r2SCAN+rVV10 run on P42/mnm TiO2(100) on P-3m1 SrMg2As2(0001) finished: W_sep = 0.696 J/m^2, closest atomic contact across the interface = 2.03 angstrom, interface dipole potential step ΔV = 1.04 eV
r2SCAN+rVV10 run on Fd-3m Ca2Ta2O7(110) on Fd-3m Ca2Nb2O7(110) finished: W_sep = 2.97 J/m^2, closest atomic contact across the interface = 1.86 angstrom, interface dipole potential step ΔV = 0.0390 eV
r2SCAN+rVV10 run on cubic MgO(100)/trigonal La2O2Se(0001) finished: W_sep = 0.633 J/m^2, closest atomic contact across the interface = 2.19 angstrom, interface dipole potential step ΔV = 0.0630 eV
r2SCAN+rVV10 run on orthorhombic Ca3AsN(001)/tetragonal SnO2(100), fit 4 finished: W_sep = 1.29 J/m^2, closest atomic contact across the interface = 2.37 angstrom, interface dipole potential step ΔV = -3.60 eV
r2SCAN+rVV10 run on tetragonal RbAgO(110)/tetragonal PrOI(001) finished: W_sep = 0.212 J/m^2, closest atomic contact across the interface = 3.79 angstrom, interface dipole potential step ΔV = -0.0863 eV
r2SCAN+rVV10 run on cubic SiGe(110)/tetragonal ThOS(001) finished: W_sep = 0.922 J/m^2, closest atomic contact across the interface = 2.26 angstrom, interface dipole potential step ΔV = 0.245 eV
r2SCAN+rVV10 run on hexagonal Zr(0001)/cubic Ca3SnO(110) (remark: this method failed a lab check: work of separation) finished: W_sep = 1.27 J/m^2
r2SCAN+rVV10 run on P-1 HfZrO4(101) [baddeleyite (-101)] on Pmc21 AlInN2(110) [wurtzite (10-10)] finished: W_sep = 2.18 J/m^2, closest atomic contact across the interface = 1.84 angstrom, interface dipole potential step ΔV = -0.0800 eV
r2SCAN+rVV10 run on P63/mmc C(0001) on I4/mmm Ba4Sb2O(001) (remark: this method failed a lab check: work of separation) finished: W_sep = 0.382 J/m^2
r2SCAN+rVV10 run on orthorhombic Cu3Ge(001)/tetragonal ZrH2(101) finished: W_sep = 2.03 J/m^2, closest atomic contact across the interface = 1.70 angstrom, work function difference (film minus the substrate) = 0.897 eV
r2SCAN+rVV10 run on P-4m2 InGaSb2(100) [zincblende (110)] on P63/mmc WSe2(0001) finished: W_sep = 0.236 J/m^2, closest atomic contact across the interface = 3.43 angstrom, interface dipole potential step ΔV = -0.0149 eV
r2SCAN+rVV10 run on cubic TmTl(110)/cubic Al(111) finished: W_sep = 1.82 J/m^2, closest atomic contact across the interface = 2.80 angstrom, work function difference (film minus the substrate) = -0.239 eV
r2SCAN+rVV10 run on P4/nmm ThOSe(001) on Pm-3m BaSnO3(100), fit 3 finished: W_sep = 0.864 J/m^2, closest atomic contact across the interface = 2.05 angstrom, interface dipole potential step ΔV = 1.16 eV
r2SCAN+rVV10 run on cubic MgCu2(111)/cubic Al(111) finished: W_sep = 3.42 J/m^2, closest atomic contact across the interface = 2.50 angstrom, work function difference (film minus the substrate) = 0.410 eV
r2SCAN+rVV10 run on tetragonal PbBrF(001)/cubic Ge(100) finished: W_sep = 0.378 J/m^2, closest atomic contact across the interface = 3.61 angstrom, interface dipole potential step ΔV = 0.476 eV
r2SCAN+rVV10 run on cubic Au(111)/monoclinic ZrMo2O8(20-1) (remark: this method failed a lab check: work of separation) finished: W_sep = 0.485 J/m^2